At the HSE06+BSE level, BiGaO3 (space group Cm) shows a n_BSE(589 nm) of 2.378. According to QSGW, Ca2RuH6 (space group Fm-3m) has a computed band-gap energy of 4.9 eV. According to MACE-MPA-0+D3(BJ) (machine-learned potential), InSbSe3 (space group Cmc21) has a cell volume per atom of 26 A^3/atom. At the DFT-HSE06 level, NbW5Ta2 (space group I4/mmm) shows an electronic density of states near the Fermi level (within about 0.2 eV) of 0.475 states/eV per atom. At the vdW-DF2 level, Ag2CuTaTe4 (space group P-42m) shows a cell volume per atom of 35 A^3/atom. At the MACE-MPA-0 (machine-learned potential) level, TiCr3N4 (space group Pm-3m) (remark: not the ground state; doubtful: the cell and its end members may not have kept one structure) shows a mixing energy relative to TiN and CrN in the Fm-3m structure of -3.135 meV/atom. According to AM05, Ag2In2Zr2Te3Se3 (space group Pm) (remark: doubtful: it includes the strain energy of another functional's geometry) has a heat of formation of -0.6 eV atom⁻¹. According to CHGNet 0.3.0 (machine-learned potential), MgB2C2 (space group Pnnm) (+1.8% shear strain between [010] and [001]) has a total energy per atom referenced to zero strain of 0.302 meV/atom and a shear stress τ of 0.553 GPa.